Crystal & System & Theory & Remark & Core-level Hf 4f7/2 binding-energy shift (relative to the substrate's own line) [eV] \\
\hline
aminated monoclinic HfO2(001), with 3.8 bridging NH2 and 3.8 bridging OH per nm² & surface Hf atom (bonded to 5 O and N, and to N of the adsorbate; 1.2 Å below the adsorbate-free surface's top heavy atom) beside intact adsorbed NH3, coverage 0.95 per nm² & HSE06 ΔSCF on r2SCAN+rVV10 geometries & its lab check passed, but had no case like this; the surface is metastable, as it has a lower form; less sure for a transition metal in a compound & -0.19 \\